Calculated properties

CaHfTiPt2 [#119] was studied in r²SCAN, where its mean Bader effective charge QB of Ca equals 1.42 e, its mean Bader effective charge QB of Hf equals 1.55 e, its mean Bader effective charge QB of Ti equals 1.38 e and its mean Bader effective charge QB of Pt equals -2.17 e. Within r2SCAN+rVV10, C8HCsN4O2 [#2] is found to have a mean Bader effective charge QB of Cs of 0.93 e, a mean Bader effective charge QB of C of 0.77 e, a mean Bader effective charge QB of O of -1.22 e, a mean Bader effective charge QB of N of -1.30 e and a mean Bader effective charge QB of H of 0.54 e. Cs2Ni3VF12 [#166] was studied in r2SCAN+U, where its mean Bader effective charge QB of Cs equals 0.95 e, its mean Bader effective charge QB of Ni equals 1.51 e, its mean Bader effective charge QB of V equals 2.44 e and its mean Bader effective charge QB of F equals -0.74 e. Within r²SCAN, Ba12MgAu5 [#71] is found to have a mean Bader effective charge QB of Ba of 0.85 e, a mean Bader effective charge QB of Mg of -1.62 e and a mean Bader effective charge QB of Au of -1.61 e. Ag2(NH3)4SO4 [P-421c] was studied in r2SCAN+rVV10, where its mean Bader effective charge QB of Ag equals 0.49 e, its mean Bader effective charge QB of O equals -1.43 e, its mean Bader effective charge QB of N equals -1.20 e, its mean Bader effective charge QB of H equals 0.46 e and its mean Bader effective charge QB of S equals 4.06 e. Within r²SCAN, HfRuRh2B [P4/mmm] is found to have a mean Bader effective charge QB of Hf of 1.86 e, a mean Bader effective charge QB of Ru of -0.51 e, a mean Bader effective charge QB of Rh of -0.65 e and a mean Bader effective charge QB of B of -0.06 e. Within r²SCAN, Ti2NiZn2 [P4/nmm] is found to have a mean Bader effective charge QB of Ti of 0.97 e, a mean Bader effective charge QB of Ni of -0.88 e and a mean Bader effective charge QB of Zn of -0.48 e. Within r2SCAN+rVV10, C12H26Cl2N2O2 [#2] is found to have a mean Bader effective charge QB of C of 0.19 e, a mean Bader effective charge QB of H of 0.15 e, a mean Bader effective charge QB of O of -1.19 e, a mean Bader effective charge QB of N of -1.13 e and a mean Bader effective charge QB of Cl of -0.76 e. CuAuO2 [#98] was studied in r²SCAN, where its mean Bader effective charge QB of Cu equals 1.01 e, its mean Bader effective charge QB of Au equals 0.88 e and its mean Bader effective charge QB of O equals -0.94 e. Within r²SCAN, Ba2AgIn3 [#8] is found to have a mean Bader effective charge QB of Ba of 1.19 e, a mean Bader effective charge QB of Ag of -0.72 e and a mean Bader effective charge QB of In of -0.56 e. Within r²SCAN, Sc2Ru5GeB2 [#127] is found to have a mean Bader effective charge QB of Sc of 1.59 e, a mean Bader effective charge QB of Ru of -0.51 e, a mean Bader effective charge QB of Ge of 0.05 e and a mean Bader effective charge QB of B of -0.34 e. BaSrCdAs2 [#36] was studied in r2SCAN+rVV10, where its mean Bader effective charge QB of Ba equals 1.33 e, its mean Bader effective charge QB of Sr equals 1.39 e, its mean Bader effective charge QB of Cd equals 0.27 e and its mean Bader effective charge QB of As equals -1.49 e.